DFT results

TASK on r2SCAN+rVV10 geometries gives a short-circuited Pt(001)/PbTiO3(001)/Pt(001) capacitor with a tetragonal P4mm film (17 cation planes thick, ending in PbO, fcc Pt strained to fit the film, abrupt single-domain model) (remark: the same calculation in r2SCAN+rVV10 missed its lab check; includes any change in the interface's bonding) a change in the electron barrier on polarization switching (pointing away from the electrode minus toward it) of 0.51 eV.

PBEsol with a finer k-mesh on r2SCAN+rVV10 geometries predicts that (111)-oriented polar orthorhombic Hf0.5Zr0.5O2 (space group Pca2_1) between short-circuited (0001)-oriented ruthenium electrodes (d = 6 cation planes, ordered cation sublattice, hcp Ru strained to be commensurate with the film, one domain, abrupt junctions, P referred to the cubic fluorite parent phase) (remark: the same calculation in r2SCAN+rVV10 missed its lab check; includes any change in the interface's bonding) has a change in the electron barrier on polarization switching (pointing away from the electrode minus toward it) of -0.18 eV.

RPBE on r2SCAN+rVV10 geometries gives a short-circuited NiAl(110)/wurtzite GaN(0001)/NiAl(110) capacitor (8 cation layers, CsCl-type NiAl pseudomorphic to the film, single ferroelectric domain, abrupt junctions) (remark: the same calculation in r2SCAN+rVV10 missed its lab check; a band edge is near the Fermi level in r2SCAN+rVV10, so carriers may spill into the film; includes any change in the interface's bonding) a change in the electron barrier on polarization switching (pointing away from the electrode minus toward it) of -0.78 eV.

PBEsol with a finer k-mesh on r2SCAN+rVV10 geometries gives tetragonal-phase (P4mm) PbZr0.5Ti0.5O3(001) with SrO-terminated SrRuO3(001) top and bottom contacts shorted together (17 cation planes thick, ending in (Zr,Ti)O2, ordered alloy, cubic perovskite SrRuO3 strained to fit the film, abrupt single-domain model) (remark: the same calculation in r2SCAN+rVV10 missed its lab check; sensitive to spin; a band edge is near the Fermi level in r2SCAN+rVV10, so carriers may spill into the film; includes any change in the interface's bonding) a change in the electron barrier on polarization switching (pointing away from the electrode minus toward it) of 1.81 eV.

RPBE on r2SCAN+rVV10 geometries predicts that a shorted capacitor of tetragonal (P4mm) BaTiO3 (001) between RuO2-ended SrRuO3(001) electrodes (13 cation planes thick, ending in BaO, cubic perovskite SrRuO3 strained to fit the film, abrupt single-domain model) (remark: the same calculation in r2SCAN+rVV10 missed its lab check; sensitive to spin; a band edge may be pinned at the Fermi level; includes any change in the interface's bonding) has a change in the electron barrier on polarization switching (pointing away from the electrode minus toward it) of 0.52 eV.

PBEsol with a finer k-mesh on r2SCAN+rVV10 geometries gives an MFM capacitor at 0 V (ferroelectric: Pca21 Hf0.5Zr0.5O2 (111), both electrodes: Ni (111)) (6 cation layers thick, ordered alloy, fcc Ni strained to match the film, abrupt interfaces, single domain, polarization relative to cubic fluorite) (remark: the same calculation in r2SCAN+rVV10 missed its lab check; includes any change in the interface's bonding) a change in the electron barrier on polarization switching (pointing away from the electrode minus toward it) of -0.05 eV.

PBEsol on r2SCAN+rVV10 geometries predicts that a short-circuited Pt(001)/BaTiO3(001)/Pt(001) capacitor with a tetragonal P4mm film (17 cation-containing layers, TiO2 facing the electrodes, film at -3% equibiaxial strain, face-centred cubic Pt strained into registry with it, atomically abrupt, monodomain) (remark: the same calculation in r2SCAN+rVV10 missed its lab check; a band edge is near the Fermi level in r2SCAN+rVV10, so carriers may spill into the film; includes any change in the interface's bonding) has a change in the electron barrier on polarization switching (pointing away from the electrode minus toward it) of 0.61 eV.

PBEsol with a finer k-mesh on r2SCAN+rVV10 geometries gives (001)-oriented polar orthorhombic Hf0.5Zr0.5O2 (space group Pca2_1) between short-circuited (111)-oriented copper electrodes (8 cation layers thick, ordered alloy, fcc Cu strained to match the film, abrupt interfaces, single domain, polarization relative to cubic fluorite) (remark: the same calculation in r2SCAN+rVV10 missed its lab check; includes any change in the interface's bonding) a change in the electron barrier on polarization switching (pointing away from the electrode minus toward it) of -0.43 eV.

r2SCAN+rVV10 gives an MFM capacitor at 0 V (ferroelectric: Pca21 Hf0.5Zr0.5O2 (111), both electrodes: Mo (111)) (sharp-interface monodomain model, 6 cation planes, ordered alloy supercell, Mo (bcc, Im-3m) strained to the film's in-plane cell, cubic fluorite reference for P) (remark: this method missed its lab check; the electrode is strained by up to 7.2%; includes any change in the interface's bonding) a change in the electron barrier on polarization switching (pointing away from the electrode minus toward it) of -0.31 eV, a change in the electron barrier on polarization switching (pointing away from the electrode minus toward it, scaled to a thick film) of -0.27 eV and an effective screening length of -0.037 Å.

PBEsol on r2SCAN+rVV10 geometries predicts that a CoAl/Hf0.5Zr0.5O2/CoAl capacitor (polar Pca2_1 (001) film, (110) electrodes, short-circuited) (8-cation-layer film, cation-ordered, CoAl electrodes (CsCl structure) strained to the film's lattice, monodomain, sharp interfaces, polarization referenced to the cubic fluorite phase) (remark: the same calculation in r2SCAN+rVV10 missed its lab check; the electrode is strained by up to 6.9%; sensitive to spin; includes any change in the interface's bonding) has a change in the electron barrier on polarization switching (pointing away from the electrode minus toward it) of -0.74 eV.

LDA on r2SCAN+rVV10 geometries gives (001)-oriented polar orthorhombic Hf0.5Zr0.5O2 (space group Pca2_1) between short-circuited (110)-oriented niobium electrodes (sharp-interface monodomain model, 8 cation planes, ordered alloy supercell, Nb (bcc, Im-3m) strained to the film's in-plane cell, cubic fluorite reference for P) (remark: the same calculation in r2SCAN+rVV10 missed its lab check; includes any change in the interface's bonding) a change in the electron barrier on polarization switching (pointing away from the electrode minus toward it) of 0.18 eV.

PBEsol with a finer k-mesh on r2SCAN+rVV10 geometries predicts that tetragonal-phase (P4mm) PbTiO3(001) with SrO-terminated SrRuO3(001) top and bottom contacts shorted together (17 cation layers, TiO2-terminated, -1% biaxial strain, cubic perovskite SrRuO3 strained to match the film, abrupt interfaces, single domain) (remark: the same calculation in r2SCAN+rVV10 missed its lab check; sensitive to spin; carriers spilled into the film in r2SCAN+rVV10, so barriers and fields reflect a pinned band edge, not the interface; includes any change in the interface's bonding) has a change in the electron barrier on polarization switching (pointing away from the electrode minus toward it) of 1.39 eV.